DFT results

2H-SnS2 (P-3m1), +1.5% [1-100]/[0001] shear strain; r²SCAN+D3(BJ); strain energy E_s 0.150 meV/atom; shearing stress (τ) 0.132 GPa
tetragonal ordered In0.5Ga0.5Sb (P-4m2), +5.4% [110]/[001] shear strain; PET-MAD-S 1.6 (machine-learned potential); strain energy E_s 9.007 meV/atom; shearing stress (τ) 1.660 GPa
rhombohedral ordered Cd0.2Zn0.8O (R3m), +2% isotropic strain within the (0001) plane; r²SCAN+rVV10; strain energy E_s 6.280 meV/atom; mean biaxial stress (tension positive) 3.978 GPa
monoclinic Lu2YF3Br6 (C2/m), uniaxial strain ε = +1% along [001]; r²SCAN+D3(BJ); strain energy E_s 0.321 meV/atom; longitudinal stress in uniaxial tension (+) or compression (−) 0.374 GPa
trigonal silver aluminum selenide (AgAlSe2) (P3m1), uniaxial strain ε = +0.75% along [1-100]; r²SCAN; strain energy E_s 0.297 meV/atom; longitudinal stress in uniaxial tension (+) or compression (−) 0.592 GPa
β-As2Te3 (R-3m), -1.6% isotropic strain within the (0001) plane; LDA; strain energy E_s 4.004 meV/atom; mean biaxial stress (tension positive) -1.524 GPa
2H-SiC (P63mc), -3% uniaxial strain along [0001]; PBEsol; strain energy E_s 16.23 meV/atom; longitudinal stress in uniaxial tension (+) or compression (−) -16.61 GPa
rhombohedral sodium gallium oxide (NaGaO2) (R-3m), +3% isotropic strain within the (0001) plane; PBEsol; strain energy E_s 18.49 meV/atom; mean biaxial stress (tension positive) 9.356 GPa
hexagonal Al-Cu compound AlCu (P6/mmm), +2.4% axial strain along [1-100] at fixed cross-section; HSEsol (remark: doubtful); strain energy E_s 3.990 meV/atom
tetragonal SnCuLiMgS4 (I-4), +1% isotropic strain within the (001) plane; PBEsol; strain energy E_s 0.731 meV/atom; mean biaxial stress (tension positive) 0.555 GPa
2-MnP4, ε_biax = +2% in the (010) plane, all other strains zero; r²SCAN; strain energy E_s 13.88 meV/atom; mean biaxial stress (tension positive) 7.268 GPa
alpha-quartz GeO2 (P3_121), uniaxial strain ε = -1.6% along [1-100]; PBEsol; strain energy E_s 0.505 meV/atom; longitudinal stress in uniaxial tension (+) or compression (−) -0.747 GPa